First-principles data

When the 104° asymmetric (2 3̄ 5)/(1̄ 0 1̄) grain boundary in NiSi (structure type MnP) decorated with O interstitials (MLIP stability rank 2/156 (rank 1 most stable), solute coverage 0.79 atoms/nm²) is calculated with r2SCAN meta-GGA (remark: not checked against measurements; may depend on the cell's size), the E(segregated) − E(most stable site in bulk NiSi) is -2.68 eV.